When the (110) surface of beta-Y2Si2O7 (16.1 Å film) is calculated with GGA-PBE, the electron affinity is 2.00 eV.
We ran GGA-PBE on the (0001) surface of Cu3Sn (P6_3/mmc, No. 194) (6.5 Å film) and found that its average nearest-neighbor distance ⟨dNN⟩ is 2.655 Å, its distance between the top and bottom atomic planes of the slab is 4.880 Å and its shortest interatomic distance is 2.607 Å.
We ran GGA-PBEsol on a sheet of GeP (remark: doubtful: it includes the strain energy of another functional's geometry) and found that its formation energy from the elements is 0.02 eV atom⁻¹.
We ran GGA-PBEsol on ScInN2 (C2/m, No. 12) and found that its θD from elastic constants is 606.7 K.
When Zn4SSeTe2 (P3m1) is calculated with GGA-PBEsol, the volume is 24.2 Å³/atom.
We ran HSE06@PBE on Ge3Si3N8 (Pm, No. 6) and found that its calculated maximum bandgap in the neighbourhood of the Fermi energy is 4.836 eV and its calculated energy gap between occupied and unoccupied states is 4.836 eV.
When the (10-11) surface of SnP3 (R-3m, No. 166) (5.4 Å film) is calculated with r²SCAN (remark: doubtful: it includes the strain energy of another functional's geometry), the surface energy per unit area is 0.37 J m-2.
When a neutral V_H center (next to 1 Fe) in SrMg2FeH8 (P-3m1, No. 164) (36-atom cell) is calculated with HSE, the calculated maximum bandgap in the neighbourhood of the Fermi energy is 2.259 eV, the calculated energy gap between occupied and unoccupied states is 2.259 eV, the total spin moment per cell is 1 μB and the max. atomic spin moment ms is 0.650 μB.
When the (10-10) surface of wurtzite AlN (10.8 Å film) is calculated with GGA-PBEsol, the E_vac − E_VBM is 5.71 eV. As measured, AlN (P63mc) has an ionisation energy of 9.5 eV (air-exposed epitaxial film, unchanged after sputter and anneal, synchrotron ARUPS).
We ran r²SCAN on a Cu_Ni center in rammelsbergite (NiAs2) (1 in 8) and found that its energy of substitution is 1.22 eV.
We ran MACE-MPA-0 (machine-learned potential) on the (11-20) surface of In2CO (P3m1, No. 156) (5.6 Å film) and found that its surface energy per unit area is 0.92 J m-2.
We ran HSE06@PBE on a sheet of AgNO2 (Imm2, No. 44) (1 layer) and found that its calculated energy gap is 2.83 eV.